Calculated properties

Within GW (G0W0 from PBE), AlB2InN4 (P3m1) is found to have a theoretical minimum vertical band gap of 1.826 eV.
Within rigid-ion Morse (force field), BaO6SrZr2 (Amm2) (remark: doubtful) is found to have an isotropic shear modulus μ (Hill approximation) of 101.7 GPa, a Young's modulus (Voigt–Reuss–Hill average) of 256.8 GPa, a ν_VRH of 0.263, a longitudinal sound speed in the polycrystalline material of 7.427 km/s, a speed of sound (shear waves, polycrystal) of 4.210 km/s and a ΘD (elastic) of 570.6 K.